formula; case; theory; remark; slab kinetic energy at 566.6 fs [eV]
adsorbate-free Mo(110); one impact of a neutral 50 eV Ar atom, incident along the normal, aimed at a point 0.1 Å from the highest Mo atom, on a line that passes 0.10 Å from Mo at the top and 1.47 Å from Mo 2.1 Å below the top, slab at 0 K, depths below the host's highest atom, negative above it; r2SCAN molecular dynamics; one trajectory, not a mean; 7.24